Calculated properties

compound  system  method  remark  energy with that O displaced into the electrode, relative to leaving it in place [eV]
ferroelectric o-phase (Pca21) Hf0.5Zr0.5O2 (001) layer between two grounded O-terminated IrO2 (100) contacts  8 cation planes thick, ordered alloy, rutile IrO2 strained to fit the film, abrupt single-domain model, polarization counted from cubic fluorite, polarized from bottom to top, with one O moved from the film's outermost layer into the electrode at the top interface, one per 79 Å², neutral cell  PBEsol on r2SCAN+rVV10 geometries  not checked against measurements; an electrode reconstructed; an unfinished lab check has two electrodes in the wrong order; the film became distorted at an interface  5.12